Calculated properties

1. HfO₂/SiO₂ gate stack on Si(001), O vacancy (charge +2; 0.1 Å into the amorphous HfO2 from the SiO2/HfO2 interface nearest the channel's upper face; nearest its centre are O at 0.7 Å, Hf at 2.2 Å and Hf at 2.3 Å) in a stack: PBEsol on HSE06 geometries (remark: atoms' shifts narrowly missed their lab check; one small model of the interface; includes a wider rearrangement of the stack; atoms move off their sites) initial-state contribution to the defect-induced O 1s binding-energy shift of an atom 2.7 Å from the defect's center 0.25 eV, initial-state contribution to the defect-induced O 1s binding-energy shift of an atom 2.8 Å from the defect's center 0.69 eV, initial-state contribution to the defect-induced O 1s binding-energy shift of an atom 2.9 Å from the defect's center 0.53 eV, defect-induced initial-state O 1s binding-energy shift for one atom 3.0 Å from the defect center (3rd highest value among 3 site types at that distance) 0.28 eV, initial-state O 1s binding-energy shift caused by the defect, mean over 2 atoms 3.0 Å from the defect's centre, the 2nd highest in value of 3 sorts there 0.42 eV, defect-induced O 1s XPS binding energy shift in the initial-state approximation for the one atom of the highest-valued of 3 types located 3.0 Å from the center of the defect 0.61 eV
2. Si, defect pair of substitutional selenium and substitutional germanium (Se_Si–Ge_Si), charge +1, spin 1/2, about C3v symmetry, nucleus: Si with 4 Si at 2.35 to 2.36 Å, 9.96 Å from the atom with the most spin, mean of 3 alike: HSE06 (remark: probably depends on the cell's size; the isotropic part lacks core polarization) isotropic hyperfine interaction with the ²⁹Si nucleus -12.6 MHz, A_dip(²⁹Si) (A∥ = A_iso + 2A_dip) -0.38 MHz